| compound | symmetry | system | theory | remark | result |
|---|---|---|---|---|---|
| clean TiN(100) surface | - | reaction HBpin → C6H12BO2* + H* (by C-H scission, on the surface's metal atoms; HBpin = pinacolborane), 1.16 nm² cell | r2SCAN+rVV10 | - | C-H distance at the transition state (a bond that the reaction breaks) 1.74 Å; lower bound on the transition state's imaginary frequency 834 cm-1 |
| tetragonal Ru2Al3 | I4/mmm | off-center O on Al's site, the 4e Al site | RPBE | not checked against measurements | formation energy relative to that of O's most stable site (extreme Ru-rich limit, where a native defect costs no energy) 0.41 eV; formation energy relative to that of O's most stable site (extreme Al-rich limit, where a native defect costs no energy) 3.36 eV; formation energy relative to that of O's most stable site (chemical potentials midway between their two extremes) 1.63 eV |
| CO adlayer/TiSi(210) (Si-terminated, b < c < a) | - | 0.97 nm² cell | r2SCAN+rVV10//rev-vdW-DF2 | not checked against measurements | mean adsorption energy per adsorbate (negative if bound) (10.3 per nm²) -1.19 eV; mean adsorption energy per adsorbate (negative if bound) (13.3 per nm²) -0.94 eV |
| bare tungsten(110) | - | reaction [C6H5N]H* + Ta(NMe2)5 → [C6H5N]Ta(NMe2)4* + HNMe2 (Ta(NMe2)5 = pentakis(dimethylamido)tantalum) at a full inhibitor layer of aniline (bound by aniline → C6H6N* + ½ H2; 2.0 per nm²), 1.48 nm² cell, gas at 10 Pa | transition-state theory on rev-vdW-DF2//r2SCAN+rVV10 | not checked against measurements; an unconfirmed saddle; with estimated vibrations | Arrhenius activation energy of the reaction from the adsorbed state (250 °C) 0.65 eV; log10 of the rate constant of the reaction from the adsorbed state in s⁻¹ (250 °C) 3.3; log10 of the reverse rate constant in s⁻¹ (250 °C) 10.0; log10 of the reaction probability per collision (250 °C) -8.2 |
| zincblende aluminum phosphide | - | substitutional F on the P site (F_P), charge +2, F relaxed off the site, no free-carrier scattering, 1e20 defects/cm³ | PBEsol (partly with r2SCAN force constants) + T-matrix and Boltzmann transport | the same calculation in r2SCAN missed its lab check on dopants that give free carriers; the defect's scattering is probably a little low | lattice thermal conductivity at 300 K (free paths limited by boundaries to 20 nm) 8.18 W/(m K); lattice thermal conductivity at 300 K (free paths limited by boundaries to 100 nm) 14.2 W/(m K); lattice thermal conductivity at 300 K (free paths limited by boundaries to 1000 nm) 22.4 W/(m K) |
| Hf0.5Zr0.5O2 in the tetragonal P42/nmc phase with 6.25% scandium and 3.12% tungsten substitution on the cation sublattice | - | stress-free, one quasi-random Zr15Hf14Sc2WO64 cell | DFT (PBEsol) | not checked against measurements | shortest edge of the pseudocubic cell 5.056 Å; middle edge of the pseudocubic cell 5.056 Å; longest edge of the pseudocubic cell 5.171 Å |
| Br-atom loss on electron ionization of gaseous BClBr (products: BCl⁺ + Br + 2 e⁻) | - | - | CCSD(T)//ωB97X-D3(BJ) | not checked against measurements | thermochemical threshold energy at 0 K 12.51 eV |
| gas-phase dissociative ionization e⁻ + SiH3(iPr) → SiH2(iPr)⁺ + H + 2 e⁻ | - | - | r2SCAN-D4//ωB97X-D3(BJ) | not checked against measurements | thermochemical threshold energy at 0 K 10.77 eV |
| low-cristobalite SiO2(101) (NH2 coverage: 4.9 nm⁻²) | - | band of the symmetric N-H stretch of weakly hydrogen-bonded NH2 bonded to Si (the higher in wavenumber of 2 such; 3 modes per cell) at the reacting site before the step N-H* + HfCl4 → N-HfCl3* + HCl, 1.6 nm² cell | rev-vdW-DF2 | one of several forms of this termination | mean length of the stretching bonds 1.026 Å |
| the gas-phase dissociation SeO2Cl⁻ → SeOCl + O⁻ | - | - | ωB97M-V//ωB97X-D3(BJ) | not checked against measurements | dissociation energy at 0 K 5.34 eV |
| amorphous ternary oxide containing indium and gallium in a mole ratio of 2 to 1 | - | O atom (bonded to 3 In and 1 Ga; 3.00 Å from the defect) at interstitial H (charge -1; as a hydroxyl; nearest metals Ga at 2.3 Å, In at 2.6 Å, Ga at 2.7 Å, In at 3.0 Å and Ga at 3.5 Å) | DFT (r2SCAN) | not checked against measurements; a learned potential made the glass; it may ionize in a larger cell; metals trap two of the electrons, and in HSE06 such forms are almost never as stable as charge +1; includes a lasting rearrangement of the glass; without the cell's charged background, about 0.2 eV higher per unit of positive charge; with the core hole its sign may differ | initial-state O 1s binding-energy shift (relative to its element's mean in the defect-free film) 0.88 eV; initial-state O 1s binding-energy shift (relative to the same atom without the defect) 0.25 eV |
| amorphous ternary oxide containing indium and zinc in a mole ratio of 1 to 3 | - | O atom (bonded to 1 In and 3 Zn; 3.59 Å from the defect) at interstitial H (charge -1; as H on metal; nearest metals Zn at 1.7 Å, Zn at 1.7 Å, Zn at 2.6 Å, In at 3.0 Å and Zn at 3.1 Å) | DFT (r2SCAN) | not checked against measurements; a learned potential made the glass; usually not the lowest form at this charge; includes a lasting rearrangement of the glass; without the cell's charged background, about 0.2 eV higher per unit of positive charge; with the core hole its sign may differ | initial-state O 1s binding-energy shift (relative to its element's mean in the defect-free film) -0.37 eV; initial-state O 1s binding-energy shift (relative to the same atom without the defect) -0.35 eV |
| CH2CC(O)CHCCC* → CHCC(O)CHCCC* + H* on Ir(211) | - | - | r2SCAN+rVV10//rev-vdW-DF2 | not checked against measurements | reaction energy (each species adsorbed separately) -0.27 eV |
| a bilayer of H-MoSTe (S-Mo-Te from the bottom) on WSe2 in AbA CbC stacking | - | sites lettered from the bottom, anions in capitals, strained to a common lattice | HSE06 on r2SCAN+rVV10 geometries | not checked against measurements | calculated band gap 0.80 eV |
| MgO | Fm-3m | recoiling O atom, bonded to 6 Mg, 184-atom cell at 0 K, kicked about 3° off [110], 44° from pointing at a bonded neighbour, on a line that passes 0.2 Å from the O atom 3.0 Å ahead, one trajectory after a recoil of 20.6 eV | HSE06 on r2SCAN geometries | not checked against measurements | potential energy over the perfect crystal's (at the trajectory's highest frame) 16.06 eV |
| Zr(N(CH3)2)4 adsorbed on Si-terminated ZrSi2(021) (axes c < a < b) | - | - | rev-vdW-DF2 | this method missed its lab check | adsorption energy (negative if bound) -2.28 eV; formation energy (against Zr(s), CH4(g), NH3(g) and H2(g)) 3.59 eV |